First-principles data

orthorhombic C10H10AuCl5N2 [Ibam, #72] / HSE06 / computed bandgap energy: 2.7 eV
orthorhombic Eu-Au compound EuAu [Pnma, #62] / r2SCAN / magnitude of m_s(Eu) with SOC: 6.81 μB / spin contribution to the total magnetic moment with SOC: 7.15 μB per formula unit
trigonal strontium lanthanum arsenide (SrLa2As3) [P-3m1, #164] / r2SCAN+rVV10 / mean atomic volume: 30 Å^3/atom
tetragonal magnesium tin telluride (MgSn3Te4) [P4/mmm, #123] / r2SCAN+rVV10 / mean atomic volume: 31 Å^3/atom